DFT results

Compound  Symmetry  System  Functional  Remark  Result
Mn + Ir system (two neutral atoms in free space)  -  ΔE = E_pair − ΣE_atom, lowest electronic state identified  scalar-relativistic MP2  not checked against measurements; lacks spin-orbit coupling, which matters here  interaction energy (1 Å apart) 137.6 eV; interaction energy (1.1 Å apart) 81.49 eV; interaction energy (1.2 Å apart) 47.24 eV; interaction energy (1.3 Å apart) 26.28 eV; interaction energy (2 Å apart) -0.900 eV
cubic SrBi3  Pm-3m  r2SCAN-relaxed structure  r2SCAN  without dispersion, so weakly bound layers or chains may lie too far apart  mean Fermi velocity 11.4 ×10⁵ m/s
amorphous InGaZnO4 quenched at 270 K/ps  -  O atom (bonded to 1 Ga and 2 Zn at 1.81 to 1.99 Å), non-defective cell, melt-quench realization 1  r2SCAN with semicore states  such values missed their lab check; a learned potential made the glass  quadrupole coupling C_Q of ¹⁷O 4.99 MHz
binding of SO4²⁻ to [Mn(H2O)6]²⁺ yielding [Mn(SO4)(H2O)5] + H2O in aqueous solution  -  ligand, in any protonation state: sulfate  PBE0-D3(BJ)/SMD//B3LYP-D4 with 12 explicit outer waters  the same calculation in ωB97M-V/SMD missed its lab check; the method's mean absolute error on like measurements is 2.2 log units  log10 of the binding constant at 25 °C 5.0